r2SCAN0 gives Ba24GeSi7O40 (I-4m2, tetragonal) a volumetric mass density of 5.86 g/cm³ and a signed distance to the hull of all other phases (positive above) of 1 meV per atom.

r2SCAN meta-GGA predicts that a neutral N vacancy in Hf4ZrN4 (I4/m) (N-rich) has a ΔEf of 3.7 eV.

r2SCAN meta-GGA gives IrCr7N16 (Amm2, orthorhombic) a compression modulus of 174 GPa.

r2SCAN meta-GGA predicts that V5TaC4 (C2/m, monoclinic) has a volume per atom of 11 Å^3/atom.

r2SCAN+rVV10 gives the (14-50) surface of La3Pd4 (R-3) a workfunction of 3.1 eV.

r2SCAN meta-GGA predicts that Bi2AuCs5 (R-3m, rhombohedral) has a total magnetic moment per atom of 0.0 Bohr magnetons per atom.

r2SCAN meta-GGA gives Rh4Ru (01-18) (R-3m, rhombohedral) a surface energy γ of 2.5 J/m^2.

HSEsol predicts that BeZn8Cd3Te12 (P1, triclinic) has a volume per atom of 29 Å^3/atom.

r2SCAN+U gives SrCaCrNbO6 (Pc) a calculated minimum direct band gap of 2.71 eV and a calculated band-gap energy (incl. SOC) of 2.70 eV.

a hydrogen-like model (on r2SCAN's band mass) predicts that interstitial hydrogen (H_i) in AlGaSbAs (R3m, rhombohedral) (remark: a hydrogen-like estimate) has a donor ionisation energy EC − ED calculated with HSE06 of 0.01 eV and a deepest defect energy level above the VBM or below the CBM, whichever is closer (DFT-HSE06) of 0.01 eV.

HSE06 hybrid DFT predicts that Ta3N5 (Cmcm) has a calculated minimum direct band gap of 2.48 eV and a calculated band-gap energy (incl. SOC) of 2.28 eV.

r2SCAN+U gives a neutral O vacancy in Ca2VO3 (P-3m1) (O-rich) a ΔEf of 6.7 eV.

r2SCAN meta-GGA predicts that Mo5C2 (100) (C2/c, monoclinic) has a surface energy γ of 2.5 J/m^2.

r2SCAN meta-GGA gives Fe7Re2 (P-3m1, trigonal) a formation enthalpy of 0.1 eV/atom.

r2SCAN+rVV10 predicts that AgCd2ScSe2S2 (Cm) has a total magnetic moment per atom of 0.0 Bohr magnetons per atom.

r2SCAN meta-GGA predicts that Hf3ScSi4 (Pmm2, orthorhombic) has a volumetric mass density of 8.41 g/cm³, a signed distance to the hull of all other phases (positive above) of 11 meV per atom, a cohesive energy per atom of 6.07 eV/atom and a Fermi-level density of states of 0.39 per eV per atom.